the gas-phase dissociative ionization e⁻ + AlH(NMe2) → AlH + NMe2⁺ + 2 e⁻ by r2SCAN-D4//ωB97X-D3(BJ) (remark: not checked against measurements; a ground state's spin is unsure; the ion is taken intact, though it has a lower isomer) -> thermochemical threshold at 0 K 11.23 eV
the reaction Ru(CH2CHCH2)2(cod)* + O* → Ru(CH2CHCH2)(cod)* + CH2CHCH2O* on Ru(0001), cod: 1,5-cyclooctadiene by harmonic transition-state theory on rev-vdW-DF2 (remark: this method missed its lab check on barriers; only an estimate, as no saddle converged) -> 200 °C forward rate constant per site at unit coverages, log10(k/s⁻¹) -1.9, 300 °C forward rate constant per site at unit coverages, log10(k/s⁻¹) 0.7, 400 °C forward rate constant per site at unit coverages, log10(k/s⁻¹) 2.5, log₁₀(k_−1/s⁻¹), reverse step, per site with θ = 1 for each reacting adsorbate, T = 300 °C -13.1